First-principles data

As-doped Rh(100) (one substitutional dopant, site 1.8 Å below the surface) by r2SCAN+rVV10 on rescaled rev-vdW-DF2 geometries (remark: the same calculation in rev-vdW-DF2 missed its lab check on pure metals) => substitutional incorporation energy (As source: gaseous AsH3 minus 3/2 H2, Rh sink: crystalline Rh) -0.86 eV, E_seg (vs. equivalent site 3.7 Å deep, negative when this site is preferred) -0.17 eV
H in place of one Sc atom 2.6 Å below the Al/Sc-terminated Al3Sc(111) surface, H sits at the side of the vacancy, whose formation is included by RPBE on rescaled rev-vdW-DF2 geometries (remark: the same calculation in rev-vdW-DF2 missed its lab check on pure metals; metastable, as the impurity lies lower away from the site) => substitution energy (H taken from gaseous ½ H2, Sc returned to solid Sc) 2.50 eV, E_seg (vs. equivalent site 4.9 Å deep, negative when this site is preferred) -0.38 eV
Sn-doped Ta(110) (one substitutional dopant, site 4.6 Å below the surface) by r2SCAN+rVV10 on rescaled rev-vdW-DF2 geometries (remark: the same calculation in rev-vdW-DF2 missed its lab check on pure metals) => substitution energy referenced to solid α-Sn and solid Ta -0.42 eV
Si-terminated tetragonal WSi2(112) with one W atom 5.1 Å below the surface replaced by Ru by BEEF-vdW on rescaled rev-vdW-DF2 geometries (remark: the same calculation in rev-vdW-DF2 missed its lab check on pure metals) => substitution energy of Ru for W relative to bulk Ru and bulk W -0.38 eV
Br in place of one Nb atom 4.6 Å below the Nb(110) surface by RPBE on rescaled rev-vdW-DF2 geometries (remark: the same calculation in rev-vdW-DF2 missed its lab check on pure metals) => substitution energy of Br for Nb (Br referenced to gas-phase HBr minus ½ H2, Nb to solid Nb) 2.20 eV
B-doped Ru(10-10) (one substitutional dopant, site 0.7 Å below the surface) by BEEF-vdW on rescaled rev-vdW-DF2 geometries (remark: the same calculation in rev-vdW-DF2 missed its lab check on pure metals) => substitutional incorporation energy (B source: gaseous BH3 minus 3/2 H2, Ru sink: crystalline Ru) -0.11 eV, E_seg (vs. equivalent site 4.6 Å deep, negative when this site is preferred) -1.20 eV
substitutional O on one Si site 1.5 Å below the Si-terminated CoSi2(111) surface by r2SCAN+rVV10 on rescaled rev-vdW-DF2 geometries (remark: the same calculation in rev-vdW-DF2 missed its lab check on pure metals; the thin clean slab is slightly more stable with its upper planes slid; metastable, as the impurity lies over 1 eV lower away from the site) => E_f(O_Si) referenced to H2O(g) − H2(g) and solid Si 3.98 eV
Al in place of one Ti atom 3.1 Å below the Si/Ti-terminated TiSi(210) surface, axes b < c < a by r2SCAN+rVV10 on rescaled rev-vdW-DF2 geometries (remark: the same calculation in rev-vdW-DF2 missed its lab check on pure metals) => substitution energy of Al for Ti relative to bulk Al and bulk Ti 2.69 eV, E_seg (vs. equivalent site 5.1 Å deep, negative when this site is preferred) -0.21 eV